When vacancy-assisted vanadium migration in orthorhombic zirconium disilicide in Cmcm (on Zr's site, paired with a Zr vacancy, axes c < a < b) is calculated with PBEsol on r2SCAN geometries (remark: not checked against measurements), the E<sub>b</sub>(solute–vacancy), with E<sub>b</sub> > 0 for attraction is 0.34 eV.
We ran PBEsol on r2SCAN geometries on vacancy-assisted bismuth migration in hexagonal tantalum diboride in P6/mmm (substitutional on the Ta site, paired with V_Ta) (remark: not checked against measurements) and found that its E<sub>b</sub>(solute–vacancy), with E<sub>b</sub> > 0 for attraction is 0.34 eV.